Task: estimate the r²SCAN+D4 result for Rb5AgO2Te (P4/mmm).
Answer: volume per atom 34 A^3/atom